ZrTa3C4 (I4/mmm), neutral C vacancy (next to 4 Ta and 2 Zr), 32-atom cell, from the pure elements; PET-OMat-S (machine-learned potential); formation enthalpy: 0.53 eV
Ga4BAs3Sb2 (R3m), neutral As vacancy (site 1 of 3), 40-atom cell, from the pure elements; BEEF-vdW (remark: doubtful: it includes the strain energy of another functional's geometry); formation enthalpy: 1.28 eV
trigonal HfN4TaZr2 (P3m1, No. 156), neutral v_Ta defect, 32-atom cell, chemical potentials of the pure elements; optB88-vdW (remark: doubtful: it includes the strain energy of another functional's geometry); formation enthalpy: 2.66 eV
TaNbRu4Co2 (P4/mmm), neutral Ta-on-Nb antisite, 32-atom cell, from the pure elements; r²SCAN+rVV10 (remark: doubtful: it includes the strain energy of another functional's geometry); formation enthalpy: -0.23 eV
orthorhombic La5SbSi2 (Fmmm, No. 69), neutral Sb_Si defect (site 2 of 2), 32-atom cell, chemical potentials of the pure elements; HSE06 hybrid DFT (remark: doubtful: it includes the strain energy of another functional's geometry); formation enthalpy: -1.00 eV
monoclinic AgAuS4 (P2/c, No. 13), neutral Ag_Au defect, 24-atom cell, chemical potentials of the pure elements; optB86b-vdW (remark: doubtful: it includes the strain energy of another functional's geometry); formation enthalpy: 0.31 eV
rhombohedral Ca3Cu4 (R-3, No. 148), neutral C_i defect, 28-atom supercell, Cu-rich conditions; rev-vdW-DF2 (remark: doubtful: it includes the strain energy of another functional's geometry); formation enthalpy: 1.69 eV
cubic IrV3 (Fm-3m, No. 225), neutral Va_Ir defect, 32-atom supercell, V-rich conditions; r²SCAN-L (remark: doubtful: it includes the strain energy of another functional's geometry); formation enthalpy: 2.54 eV
trigonal Mo2N4TaW (P-3m1, No. 164), neutral v_Ta defect, 32-atom cell, chemical potentials of the pure elements; DFT-LDA (remark: doubtful: it includes the strain energy of another functional's geometry); formation enthalpy: 1.58 eV
tetragonal Ge2SiSr5 (I4/mcm, No. 140), neutral v_Ge defect, 32-atom cell, chemical potentials of the pure elements; optB88-vdW (remark: doubtful: it includes the strain energy of another functional's geometry); formation enthalpy: 1.76 eV
monoclinic Cd3Mg3S4Te2 (Pm, No. 6), neutral v_Te defect (site 1 of 2), 48-atom cell, chemical potentials of the pure elements; vdW-DF-cx (remark: doubtful: it includes the strain energy of another functional's geometry); formation enthalpy: 1.96 eV
Ca4GaP (P4/mmm), neutral Ga-on-P antisite, 24-atom cell, from the pure elements; HSE06 hybrid DFT (remark: doubtful: it includes the strain energy of another functional's geometry); formation enthalpy: 2.95 eV